First-principles data

[PBE0-D3(BJ)//ωB97X-D3(BJ)] gas-phase ligand exchange Ru(EtCp)(dmpd) + AlCl3 → Ru(EtCp)Cl + Al(dmpd)Cl2, dmpd: 2,4-dimethylpentadienyl (remark: not checked against measurements): enthalpy of the singlet transition state for step 1 of 2 relative to the separated reactants at 298 K = -38.7 kJ/mol
[HSE06-D3(BJ)//r2SCAN+rVV10 with a ωB97M-V cluster correction] 2×1-reconstructed Si(001) with all other surface sites terminated by H, reaction F* + H* → HF(g) (recombinative desorption) at facing atoms of two dimer rows (Si-F and Ge-H), simulation cell of area 2.36 nm² (remark: r2SCAN+rVV10 missed its lab check on barriers; a state with two lone dangling bonds may have a lower, spin-polarized form): activation energy = 3.16 eV, reverse barrier height measured from the adsorbed product state = 0.12 eV